Computed values

- one Cl atom replacing one O atom in a-InGaZnO4 at a reduced density of 5.24 g/cm³, on a fourfold-coordinated O site with Zn (2.02, 2.04 Å) and In (2.22, 2.23 Å) neighbors in the defect-free host: HSE06 (remark: a learned potential made the glass; not checked against measurements; one site in one model) Fermi level, counted upwards from the conduction band minimum, at which the ion takes two electrons and parts into a neutral O vacancy and a distant ion (charge +1) 0.61 eV
- F on O's site in amorphous Ga-Zn oxide (Ga:Zn = 1:2), at an O site originally bonded to Ga at 1.89 Å, Zn at 1.96 Å, Zn at 2.01 Å, Zn at 2.02 Å: HSE06 (remark: a learned potential made the glass; not checked against measurements; one site in one model) Fermi level, counted upwards from the conduction band minimum, at which the ion takes two electrons and parts into a neutral O vacancy and a distant ion (charge +1) 0.35 eV
- fluorine substituting for oxygen in amorphous indium gallium zinc oxide (In:Ga:Zn = 3:2:1), O site with Ga–O = 1.84 Å and In–O = 2.08, 2.11 Å before defect formation: r2SCAN (remark: a learned potential made the glass; not checked against measurements; one site in one model) Fermi level, counted upwards from the conduction band minimum, at which the ion takes two electrons and parts into a neutral O vacancy and a distant ion (charge +1) 0.88 eV
- fluorine incorporated in place of oxygen in the amorphous Ga2O3 network, at the position of a host O atom formerly bound to Ga (1.90 Å), Ga (1.90 Å) and Ga (1.98 Å): DD-PBE0 (remark: a learned potential made the glass; not checked against measurements; one site in one model) Fermi level, counted upwards from the conduction band minimum, at which the ion takes two electrons and parts into a neutral O vacancy and a distant ion (charge +1) -0.46 eV